GW (G₀W₀@PBE) run on wurtzite MgTe finished: calculated direct gap Eg,dir = 3.610 eV [experimental value: band gap = 3.49 eV (β, wurtzite, direct)]
vdW-DF run on Si2N2O (Cmc2_1, orthorhombic) (remark: doubtful) finished: hole conductivity effective mass (directional harmonic mean) = 4.118 mₑ
DFT (PBEsol) run on Ge2Bi2SeTe4 (Cm), +1% biaxial strain in the (001) plane finished: mean atomic volume = 31 Å³/atom
PET-MAD-S 1.6 (machine-learned potential) run on Na3ScF2Br4 (I4/mmm, tetragonal) (remark: without LO-TO splitting) finished: highest Γ-point phonon frequency = 544 cm^-1
optB88-vdW run on CuInSe2 (P-4m2), +3% uniaxial strain along [001], other dimensions held finished: strain energy per atom = 4.639 meV per atom, σ (uniaxial, tension positive) = 1.849 GPa
PBE+D3(BJ) run on NaLiSe2 (P-6m2, hexagonal) finished: hole conductivity effective mass (directional harmonic mean) = 0.954 mₑ
PBE+D3(BJ) run on MgZnCl4 (C2/m, monoclinic), -1.6% biaxial strain in the (100) plane finished: first-shell Cl bond distance (max.) = 2.485 Å, strain component in the direction normal to (100) = 1.012 %
MACE-MPA-0 (machine-learned potential) run on Ta5Hf3C8 (R-3m, rhombohedral) finished: minimum optical phonon frequency ω_min at the Γ point (imaginary modes negative) = 61.01 cm^-1